- silicon (space group Fd$\bar{3}$m), Ir substituting for Si at the 90° Shockley partial, Burgers vector 1/6⟨112⟩, line along ⟨110⟩, glide plane (111), core structure: glide set, with the single-period reconstruction, one defect per 15.4 Å of line: r2SCAN meta-GGA shortest interatomic distance from Ir in the bulk crystal (charge state +1) 2.32 angstrom, net charge on the iridium atom from Löwdin population analysis, for the bulk defect with total charge +1 0.17 e